r2SCAN gives the neutral point defect O_{i} in HfTi2O6 (Cm) (relative to the pure elements, supercell of 36 atoms) a formation energy of 1.64 eV.
PBEsol predicts that a neutral Te vacancy (site 2 of 3) in Sc5Te8 (C2/m) (26-atom cell, Sc-rich) has a formation energy of -0.50 eV.